DFT results

| Formula | Space group | System | Method | Mean atomic volume [Å³/atom] |
|---|---|---|---|---|
| Ga₂InSe₂Te | P3m1 | under biaxial strain of +1% in the (0001) plane | PET-OMAD-S+D3(BJ) (machine-learned potential) | 26 |